r2SCAN+rVV10 gives Bi5Sb7 (Cm) a Bi 6s PDOS per atom integrated over occupied states of 1.9, a centroid of the occupied Bi 6s PDOS (E_F = 0) of -11.18 eV, a Bi 6p PDOS per atom integrated over occupied states of 3.0, a centroid of the occupied Bi 6p PDOS (E_F = 0) of -3.29 eV, a Sb 5s PDOS per atom integrated over occupied states of 1.8 and a centroid of the occupied Sb 5s PDOS (E_F = 0) of -9.26 eV. r2SCAN gives MoFeSi (F-43m) a Mo 4d PDOS per atom integrated over occupied states of 5.2, a centroid of the occupied Mo 4d PDOS (E_F = 0) of -2.58 eV, a Fe 3d PDOS per atom integrated over occupied states of 7.0, a centroid of the occupied Fe 3d PDOS (E_F = 0) of -1.82 eV, a Si 3p PDOS per atom integrated over occupied states of 3.0 and a centroid of the occupied Si 3p PDOS (E_F = 0) of -3.28 eV. r2SCAN gives Y5TaN6 (C2/m) an Y 4d PDOS per atom integrated over occupied states of 1.6, a centroid of the occupied Y 4d PDOS (E_F = 0) of -3.88 eV, a Ta 5d PDOS per atom integrated over occupied states of 2.8, a centroid of the occupied Ta 5d PDOS (E_F = 0) of -4.65 eV, a N 2p PDOS per atom integrated over occupied states of 4.1 and a centroid of the occupied N 2p PDOS (E_F = 0) of -4.14 eV. r2SCAN gives Ca2OClF (C2/m) an O 2p PDOS per atom integrated over occupied states of 5.4, a DOS-weighted average of E − E_VBM over occupied O 2p states of -0.39 eV, a Cl 3p PDOS per atom integrated over occupied states of 5.8, a DOS-weighted average of E − E_VBM over occupied Cl 3p states of -2.61 eV, a F 2p PDOS per atom integrated over occupied states of 5.8 and a DOS-weighted average of E − E_VBM over occupied F 2p states of -4.07 eV. r2SCAN+rVV10 gives C40H20F8N4O8 (P-1) a C 2p PDOS per atom integrated over occupied states of 2.5, a DOS-weighted average of E − E_VBM over occupied C 2p states of -5.31 eV, a H 1s PDOS per atom integrated over occupied states of 0.6, a DOS-weighted average of E − E_VBM over occupied H 1s states of -6.20 eV, an O 2p PDOS per atom integrated over occupied states of 4.7 and a DOS-weighted average of E − E_VBM over occupied O 2p states of -3.53 eV. r2SCAN gives La2MgSn9 (P4/mmm) a La 5d PDOS per atom integrated over occupied states of 2.4, a centroid of the occupied La 5d PDOS (E_F = 0) of -2.87 eV, a La 4f PDOS per atom integrated over occupied states of 0.2, a centroid of the occupied La 4f PDOS (E_F = 0) of -1.27 eV, a Sn 5s PDOS per atom integrated over occupied states of 1.6 and a centroid of the occupied Sn 5s PDOS (E_F = 0) of -6.95 eV. r2SCAN+rVV10 gives Sc2Te3 (P2_1/m) a Sc 3d PDOS per atom integrated over occupied states of 1.7, a DOS-weighted average of E − E_VBM over occupied Sc 3d states of -2.36 eV, a Te 5s PDOS per atom integrated over occupied states of 1.8, a DOS-weighted average of E − E_VBM over occupied Te 5s states of -10.88 eV, a Te 5p PDOS per atom integrated over occupied states of 4.6 and a DOS-weighted average of E − E_VBM over occupied Te 5p states of -2.45 eV. r2SCAN+rVV10 gives Na3Er2SbTe6 (C2/m) a Te 5p PDOS per atom integrated over occupied states of 4.8 and a DOS-weighted average of E − E_VBM over occupied Te 5p states of -1.83 eV. r2SCAN predicts that cordierite (Mg2Al4Si5O18) has an Al 3p PDOS per atom integrated over occupied states of 0.7, a DOS-weighted average of E − E_VBM over occupied Al 3p states of -3.61 eV, a Si 3p PDOS per atom integrated over occupied states of 0.9, a DOS-weighted average of E − E_VBM over occupied Si 3p states of -4.21 eV, an O 2p PDOS per atom integrated over occupied states of 5.2 and a DOS-weighted average of E − E_VBM over occupied O 2p states of -2.58 eV. r2SCAN predicts that Sr2Zr2Sb2OF2 (I4/mmm) has a Zr 4d PDOS per atom integrated over occupied states of 2.8, a centroid of the occupied Zr 4d PDOS (E_F = 0) of -2.89 eV, a Sb 5s PDOS per atom integrated over occupied states of 1.7, a centroid of the occupied Sb 5s PDOS (E_F = 0) of -9.43 eV, a Sb 5p PDOS per atom integrated over occupied states of 4.2 and a centroid of the occupied Sb 5p PDOS (E_F = 0) of -2.47 eV. r2SCAN gives La2CuAu3Ge4 (P-4m2) an Au 5d PDOS per atom integrated over occupied states of 9.5, a centroid of the occupied Au 5d PDOS (E_F = 0) of -5.54 eV, a Ge 4s PDOS per atom integrated over occupied states of 1.5, a centroid of the occupied Ge 4s PDOS (E_F = 0) of -8.70 eV, a Ge 4p PDOS per atom integrated over occupied states of 3.0 and a centroid of the occupied Ge 4p PDOS (E_F = 0) of -3.40 eV. r2SCAN predicts that K3EuV2O8 (P21/m) has a V 3d PDOS per atom integrated over occupied states of 3.0, a DOS-weighted average of E − E_VBM over occupied V 3d states of -3.00 eV, an O 2p PDOS per atom integrated over occupied states of 4.9 and a DOS-weighted average of E − E_VBM over occupied O 2p states of -1.92 eV. r2SCAN predicts that ZrTiSi2 (P2_1/m) has a Zr 4d PDOS per atom integrated over occupied states of 3.4, a centroid of the occupied Zr 4d PDOS (E_F = 0) of -2.50 eV, a Ti 3d PDOS per atom integrated over occupied states of 3.0, a centroid of the occupied Ti 3d PDOS (E_F = 0) of -1.87 eV, a Si 3p PDOS per atom integrated over occupied states of 2.9 and a centroid of the occupied Si 3p PDOS (E_F = 0) of -3.82 eV. r2SCAN predicts that Sc4AgIn3 (P4/mmm) has an In 5p PDOS per atom integrated over occupied states of 2.5 and a centroid of the occupied In 5p PDOS (E_F = 0) of -2.54 eV. r2SCAN gives La2Pd6Ga (R-3m) a La 5d PDOS per atom integrated over occupied states of 1.9, a centroid of the occupied La 5d PDOS (E_F = 0) of -3.17 eV, a La 4f PDOS per atom integrated over occupied states of 0.2, a centroid of the occupied La 4f PDOS (E_F = 0) of -2.72 eV, a Pd 4d PDOS per atom integrated over occupied states of 9.3 and a centroid of the occupied Pd 4d PDOS (E_F = 0) of -3.25 eV. r2SCAN predicts that Ti4Nb2In2C (I4/mmm) has a Ti 3d PDOS per atom integrated over occupied states of 2.8, a centroid of the occupied Ti 3d PDOS (E_F = 0) of -1.46 eV, a Nb 4d PDOS per atom integrated over occupied states of 4.4, a centroid of the occupied Nb 4d PDOS (E_F = 0) of -1.77 eV, an In 5s PDOS per atom integrated over occupied states of 1.1 and a centroid of the occupied In 5s PDOS (E_F = 0) of -6.33 eV. r2SCAN+rVV10 predicts that C12H18BBrN3P (P-1) has a P 3p PDOS per atom integrated over occupied states of 2.5, a DOS-weighted average of E − E_VBM over occupied P 3p states of -4.27 eV, a N 2p PDOS per atom integrated over occupied states of 3.1, a DOS-weighted average of E − E_VBM over occupied N 2p states of -4.54 eV, a Br 4p PDOS per atom integrated over occupied states of 5.0 and a DOS-weighted average of E − E_VBM over occupied Br 4p states of -2.27 eV. r2SCAN gives Ti4NiZn (P4/mmm) a Ti 3d PDOS per atom integrated over occupied states of 3.0, a centroid of the occupied Ti 3d PDOS (E_F = 0) of -1.53 eV, a Ni 3d PDOS per atom integrated over occupied states of 8.8, a centroid of the occupied Ni 3d PDOS (E_F = 0) of -2.52 eV, a Zn 3d PDOS per atom integrated over occupied states of 9.9 and a centroid of the occupied Zn 3d PDOS (E_F = 0) of -7.36 eV. r2SCAN predicts that SrMgGaGe2 (I-4m2) has a Ge 4p PDOS per atom integrated over occupied states of 3.4 and a centroid of the occupied Ge 4p PDOS (E_F = 0) of -2.76 eV. r2SCAN predicts that BaCaSn2O6 (Pmc21) has an O 2p PDOS per atom integrated over occupied states of 5.2 and a DOS-weighted average of E − E_VBM over occupied O 2p states of -1.69 eV. r2SCAN gives Ti4In5Al2 (P2/m) an Al 3p PDOS per atom integrated over occupied states of 2.3 and a centroid of the occupied Al 3p PDOS (E_F = 0) of -3.51 eV. r2SCAN gives LiZn2InS4 (I-42m) a Zn 3d PDOS per atom integrated over occupied states of 10, a DOS-weighted average of E − E_VBM over occupied Zn 3d states of -5.85 eV, an In 5s PDOS per atom integrated over occupied states of 0.9, a DOS-weighted average of E − E_VBM over occupied In 5s states of -6.23 eV, an In 5p PDOS per atom integrated over occupied states of 1.6 and a S 3p PDOS per atom integrated over occupied states of 5.1. r2SCAN+rVV10 predicts that Th(C2O4)2·4H2O (C2/c) has a Th 6d PDOS per atom integrated over occupied states of 1.4, a DOS-weighted average of E − E_VBM over occupied Th 6d states of -4.36 eV, a Th 5f PDOS per atom integrated over occupied states of 0.5, a DOS-weighted average of E − E_VBM over occupied Th 5f states of -2.73 eV, a H 1s PDOS per atom integrated over occupied states of 0.4 and a DOS-weighted average of E − E_VBM over occupied H 1s states of -6.61 eV. r2SCAN+rVV10 gives C12H8CuI2N2O4 (P21/c) a N 2p PDOS per atom integrated over occupied states of 3.6, a DOS-weighted average of E − E_VBM over occupied N 2p states of -5.50 eV, a H 1s PDOS per atom integrated over occupied states of 0.7, a DOS-weighted average of E − E_VBM over occupied H 1s states of -6.43 eV, a Cu 3d PDOS per atom integrated over occupied states of 9.3 and a DOS-weighted average of E − E_VBM over occupied Cu 3d states of -2.31 eV.